Calculated properties

alpha-Al2O3, C at the Al position (C_Al), charge 0, spin 1/2, about C3 symmetry, nucleus: Al with 6 O at 1.83 to 1.97 Å, 2.95 Å from the atom with the most spin, mean of 3 alike
functional: HSE
²⁷Al C_Q: 5.59 MHz
EFG asymmetry (V_xx − V_yy)/V_zz: 0.46
net unpaired spin inside the atomic Voronoi polyhedron: 0.003 electrons
s-projected spin magnetization within the atom's PAW sphere: 0.001 electrons
site-projected net spin of p character (PAW sphere): 0.001 electrons
N_d↑ − N_d↓ in the atom's PAW sphere: 0.001 electrons

wurtzite AlN [P63mc], Si at the N position (Si_N), charge +1, spin 1, about Cs symmetry, nucleus: Al with 4 N at 1.86 to 1.93 Å, 4.7 Å from the atom with the most spin, mean of 2 alike
functional: HSE
remark: the sign means little, as η is near 1
²⁷Al C_Q: -6.02 MHz
EFG asymmetry (V_xx − V_yy)/V_zz: 0.97